DFT results

Task: estimate the PBEsol result for the band of the symmetric Mo-Cl stretch of Cl bonded to Mo (mixed with the Mo-S stretch of SH bonded to Mo; one mode per cell) at the reacting site after the step O-MoCl4* + H2S → O-MoCl3(SH)* + HCl (earlier: MoCl5 binds at O-H and loses Cl as HCl) on α-cristobalite SiO2(101) with a single-silanol density of 4.9 nm⁻² (supercell cross-section 1.6 nm²) (remark: not checked against measurements; the product may have lower forms).
Answer: infrared intensity (per cell, field normal to the surface) 23 km/mol

Q: What does r²SCAN+rVV10 give for the band of the umbrella of SiH3 bonded to Si (mixed with the wag of SiH2 bonded to C and Si; one mode per cell) at the reacting site after the step Si2H6(g) → Si2H5* + H* (at the two atoms of one dimer (bare Si and bare C)) on pristine Si(001)(2×1) (supercell cross-section 2.4 nm²) (remark: not checked against measurements; the product may have lower forms)?
A: The infrared intensity (per cell, field normal to the surface) is 0.2 km/mol.